Task: estimate the r2SCAN molecular dynamics result for one impact of a neutral 4 eV Xe atom on Pt(111) without adsorbates (θi = 45° from the normal, impact parameters b1 = 1.30 Å and b2 = 0.93 Å (both top-layer Pt), Ts = 0 K, depth = 0 at the topmost host atom, negative above) (remark: one trajectory, not a mean).
Answer: kinetic energy of the slab (at 1.3 fs) 0.00 eV, kinetic energy of the slab (at 27.2 fs) 0.00 eV, kinetic energy of the slab (at 53.7 fs) 0.00 eV, kinetic energy of the slab (at 80.1 fs) 0.00 eV, kinetic energy of the slab (at 107.1 fs) 0.01 eV and kinetic energy of the slab (at 136.2 fs) 0.10 eV

Task: estimate the r2SCAN+rVV10 result for the reaction O-[C5H13O2Si]* + Hf(OtBu)4 → O-Hf(OtBu)3* + [C5H13O2Si]OtBu (Hf(OtBu)4 = tetrakis(tert-butoxo)hafnium) at a full inhibitor layer of trimethoxy(propyl)silane (bound by Si(nPr)(OMe)3 + H* → SiC5H13O2* + CH4O; 2.8 per nm²), less one molecule per cell, on amorphous SiO2 with 4.1 OH per nm² (1.45 nm² cell) (remark: not checked against measurements; an unconfirmed saddle; one patch of a glass that a learned potential made; the slab has a lower form).
Answer: transition-state energy (relative to the separated reactants) 1.27 eV

Task: estimate the r²SCAN result for an O atom (bonded to 2 In and 1 Ga; 3.07 Å from the defect) at an O vacancy holding one H (charge -1; as H on metal; the missing O was bonded to 2 In and 1 Zn; nearest metals In at 1.9 Å, Zn at 2.2 Å, In at 2.2 Å, Ga at 3.3 Å and Ga at 3.6 Å) in InGaZnO₄ in the amorphous state (remark: not checked against measurements; a learned potential made the glass; it may ionize in a larger cell; metals trap two of the electrons, and in HSE06 such forms are almost never as stable as charge +1; includes a lasting rearrangement of the glass; without the cell's charged background, about 0.2 eV higher per unit of positive charge; with the core hole its sign may differ).
Answer: initial-state O 1s binding-energy shift (relative to its element's mean in the defect-free film) -0.16 eV and initial-state O 1s binding-energy shift (relative to the same atom without the defect) 0.48 eV

Task: estimate the transition-state theory on optB88-vdW//r2SCAN+rVV10 result for the reaction N-H* + Ru(tmm)(CO)3 → N-Ru(CO)3(tmm·H)* (Ru(tmm)(CO)3 = tricarbonyl(trimethylenemethane)ruthenium) at a full inhibitor layer of butanoic acid (bound by nPrCOOH + NH2* → C4H7O2* + NH3; 4.3 per nm²) on amorphous Si3N4 with 4.3 NH2 and 4.3 NH per nm² (1.16 nm² cell, gas at 10 Pa) (remark: not checked against measurements; from a constrained structure, not a true saddle; its edge-sharing tetrahedra may be unusually reactive; one patch of a glass that a learned potential made; the product can fall back, so it assumes a further step that takes 1 s; the slab has a lower form; the true top may be higher; with estimated vibrations).
Answer: log10 of the net rate per site in s⁻¹, ignoring competing reactions (150 °C) -32.4, log10 of the net rate per site in s⁻¹, ignoring competing reactions (250 °C) -28.8 and log10 of the net rate per site in s⁻¹, ignoring competing reactions (350 °C) -26.3

Q: What does r²SCAN give for a Ga atom (bonded to 5 O; 2.44 Å from the defect) at interstitial H (charge +1; as a hydroxyl; nearest metals Ga at 2.4 Å, Ga at 2.5 Å, Ga at 3.0 Å, Ga at 3.3 Å and Ga at 3.4 Å) in Ga₂O₃ in the amorphous state (remark: not checked against measurements; a learned potential made the glass; without the cell's charged background, about 0.2 eV higher per unit of positive charge; with the core hole its sign may differ)?
A: The initial-state Ga 1s binding-energy shift (relative to its element's mean in the defect-free film) is 0.36 eV and the initial-state Ga 1s binding-energy shift (relative to the same atom without the defect) is 0.45 eV.

Q: What does RPBE give for InP (indium(III) phosphide) [F-43m, #216] ([100] tensile test at a constant confining pressure of 4 GPa, other stresses relaxed, stress and strain measured from the hydrostatically compressed state) (remark: not checked against measurements; in r2SCAN an instability sets in before the peak)?
A: The ideal tensile strength (first peak of the true stress) is 18.7 GPa and the engineering tensile strain at the peak stress is 32.5 %.

Task: estimate the rev-vdW-DF2 with HSE06 band edges result for the point defect Hf_{Al} in CuAu-ordered Ga₀.₅Al₀.₅As [P-4m2, #115] (atomically ordered alloy, each species in equilibrium with its pure elemental phase) (remark: not checked against measurements).
Answer: formation energy with Fermi level in mid gap 1.18 eV and most stable charge with Fermi level in mid gap 1 e

Q: What does RPBE//rev-vdW-DF2 give for the reaction CHCHCHCHC* → CHCHCHC* + CH* on Al/Ni-terminated NiAl(110) (remark: not checked against measurements)?
A: The reaction energy (each species adsorbed separately) is 0.60 eV.